Task: estimate the PBEsol result for Ag3AuO2 [No. 166].
Answer: lowest optical phonon at the zone centre (negative if imaginary) 35.42 cm⁻¹

Q: What does PET-OMat-S (machine-learned potential) give for MoPt3 [No. 221] (same cell size and shape as CrPt3)?
A: The lowest optical phonon at the zone centre (negative if imaginary) is 104.8 cm⁻¹.

Q: What does r2SCAN+D4 give for CsCuSe [No. 63]?
A: The lowest optical phonon at the zone centre (negative if imaginary) is 21.83 cm⁻¹, the mean electronic relative permittivity is 4.091 and the long-wavelength refractive index (mean over directions) is 2.023.

Q: What does PBEsol give for Sn2SiGe3 [No. 156]?
A: The lowest optical phonon at the zone centre (negative if imaginary) is 40.21 cm⁻¹.